Calculated properties

[HSE06 ΔSCF on r2SCAN geometries] wurtzite GaN in P63mc, Ca on Ga's site next to interstitial H, charge 0, atom: N with 3 Ga at 1.89 to 1.90 Å and 1 Ca at 2.22 Å, 2.2 Å from the defect (remark: such values missed their lab check): core-level N 1s binding-energy shift (relative to the perfect crystal) = -0.90 eV
[DD-PBE0 on HSE06 geometries] cubic GaAs, point defect Pt_Ga, charge +1, spin 1, about Cs symmetry, nucleus: As with 4 Ga at 2.45 to 2.46 Å, 6.2 Å from the atom with the most spin, mean of 2 alike, the lower in isotropic coupling's size of 2 such (remark: the ground state is unsure; sensitive to the k-mesh; the isotropic part lacks core polarization): isotropic ⁷⁵As hyperfine coupling a = 10.6 MHz, axial ⁷⁵As hyperfine coupling b (A∥ = a + 2b) = 7.46 MHz
[rev-vdW-DF2] Al(acac)(CH3)2 → Al(acac)(CH3) + CH3, all adsorbed on Rh(100), acac: acetylacetonate (remark: this method puts whole depositions too far uphill): reaction energy (each species adsorbed separately) = -0.66 eV
[DFT-r2SCAN] zinc-blende GaP in F-43m, P on Ga's site, net spin 0 μB at charge 0 and 1 μB at charge -1 (remark: such energies were too low in their lab check): vertical photoionization energy (electron release from charge -1) = 0.52 eV, vertical emission energy if radiative (hole capture at charge -1) = 1.32 eV
[optB88-vdW//rev-vdW-DF2] the reaction SiI3CH3* → SiI2CH3* + I* on Si/Ti-terminated C54-TiSi2(131) (axes a < b < c) (remark: the same calculation in rev-vdW-DF2 missed its lab check; an adsorbate has partly split; it probably has a faster way to split; further bonds break past the saddle): activation barrier from the adsorbed reactant = 0.00 eV
[DFT-r2SCAN] amorphous indium-zinc oxide (1:1 In:Zn), O atom (bonded to 3 In and 1 Zn; 3.93 Å from the defect) at interstitial H (charge +1; as a hydroxyl; nearest metals In at 2.6 Å, In at 2.7 Å, In at 2.7 Å, In at 2.8 Å and In at 2.9 Å) (remark: such values missed their lab check; a learned potential made the glass): quadrupole coupling C_Q of ¹⁷O = -2.41 MHz, field-gradient asymmetry η = 0.26
[LAK ΔSCF on r2SCAN geometries] amorphous indium gallium zinc oxide with an atomic ratio of In:Ga:Zn = 2:3:1, In atom (neighbours O at 2.06, 2.07, 2.07, 2.09 and 2.43 Å; nearest metal Ga at 2.94 Å; 2.76 Å from the defect) at interstitial H (charge +1; as a hydroxyl; nearest metals In at 2.5 Å, In at 2.6 Å, In at 2.8 Å, In at 2.9 Å and Ga at 3.1 Å) (remark: not checked against measurements; a learned potential made the glass; without the cell's charged background, about 0.2 eV higher per unit of positive charge): core-level In 3d binding-energy shift (relative to its element's mean in the defect-free film) = 0.15 eV
[r2SCAN + T-matrix] monoclinic HfO2 in P21/c, #14, point defect Y_Hf, q = -1 (remark: not checked against measurements; the defect's scattering is probably a little low; a charged defect's resonance can depend on the cell's size; the host's anharmonic force constants fit less well than usual): lowest resonant phonon-scattering frequency (sharp or broad, from the scattering phase shifts) = 8.0 THz
[DFT-PBEsol] hydroxylated monoclinic ZrO2(001), with 7.5 bridging OH per nm², band of the O-H stretch of OH bonded to two Zr (3 modes per cell) at the reacting site before the step O-H* + MoO2Cl2 → O-MoO2Cl* + HCl, 1.1 nm² cell (remark: not checked against measurements): infrared intensity (per cell, field normal to the surface) = 30 km/mol
[r2SCAN+rVV10 on r2SCAN geometries] bare anatase TiO2(101), recoil ejection of O from the surface, O recoil at polar 25° from the outward normal, random open azimuth, O outermost with 2 bonds to surface Ti atoms, 1.16 nm² slab cell, 0 K (remark: not checked against measurements): frozen-atom removal energy (to take neutral O far away with every atom frozen) = 8.60 eV
[HSE06 ΔSCF on r2SCAN+rVV10 geometries] low-cristobalite SiO2 (101) facet terminated by single silanols at 4.9/nm², Zr atom (in C12H29O4Zr; bonded to 4 O, and to 2 O of the surface) of reacted Zr(OiPr)4 (turned into C12H29O4Zr (with H from the slab, on O)), adsorbed at a surface density of 0.61 × 10¹⁴ per cm² (remark: its lab check passed, but had no case like this; its calibration, in a metal, may not carry over; other products may be lower; less sure for a transition metal in a compound): core-level Zr 3d5/2 binding energy (from the vacuum level of the adsorbate-free surface, calibrated to one measured line) = 186.73 eV
[a mean-field microkinetic model on optB88-vdW//rev-vdW-DF2 (worse than guessing on published processes)] thermal ALD of Ru on Ru(10-11) from Ru(Me-amd)2(CO)2, then NH3, doses: 10 Pa for 2 s then 100 Pa for 10 s, with 5 s purges, Me-amd: N,N'-dimethylacetamidinate (remark: this model missed its lab check; the precursor already loosens a ligand as it lands; the model has no sink for the precursor's carbon, so any that stays limits growth; self-limited growth): net Ru growth per cycle (400 °C) = 2.5 atoms/nm²
[CCSD(T)//ωB97X-D3(BJ)] gas-phase dissociative electron attachment e⁻ + Sn(OMe)4 → Sn(OMe)3 + OCH3⁻ (remark: not checked against measurements): thermochemical threshold energy at 0 K = 1.73 eV
[PBE0-D3(BJ) on r2SCAN+rVV10 geometries] amorphous hydrogenated silicon carbide (a-SiC:H) containing 42 at.% hydrogen (Si40C44H60 model), reaction Si-C + CH3OH → Si-OCH3 + H-C of one molecule with one Si-C bond, one Si–C site (1.91 Å) chosen for a low transition state, Si attacked and bonded to 1 H and 3 C, C leaving and bonded to 1 H and 3 Si at 101°, 103° and 131° to the bond (remark: the same calculation in r2SCAN+rVV10 missed its lab check on reaction energies; the glass is a bond-switching model): reaction energy (from the free gas and the empty glass, negative if favourable) = -1.29 eV
[DFT-PBEsol] Pt-Al compound PtAl2 in Fm-3m, #225, fluorite-type structure, at 2 GPa hydrostatic tension, shear on (001) along [110] with other stresses relaxed, stress and strain relative to the dilated state (remark: past the first instability in r2SCAN): true shear stress (at 14% shear strain) = 5.95 GPa, true shear stress (at 17.5% shear strain) = 6.90 GPa, true shear stress (at 21% shear strain) = 7.48 GPa, true shear stress (at 24.5% shear strain) = 8.14 GPa, true shear stress (at 28% shear strain) = 8.85 GPa, true shear stress (at 31.5% shear strain) = 9.55 GPa
[r2SCAN on PBEsol geometries] Al-Sc compound Al3Sc in Pm-3m, #221, random substitution of aluminum by gallium, 5.8 defects per 100 lattice sites, i.e. 8% of the Al sublattice: density of states at the Fermi level = 0.31 states/(eV atom)